Computed values

Crystal  Space group  Case  Functional  Remark  Result
Rh₂AgZn₃(010) surface  Cmmm  19.0 Å film  HSE06  doubtful: it includes the strain energy of another functional's geometry  γ_surf 1.69 J/m²
Y3In3Se2S4  P1  -  r2SCAN  -  highest Γ-point phonon frequency of the simulation cell 269.0 cm^-1; ν (Hill average) 0.237; aggregate compressional wave velocity VP 2.855 km s⁻¹; vt (polycrystal) 1.677 km s⁻¹; Debye temperature derived from elastic moduli 181.8 K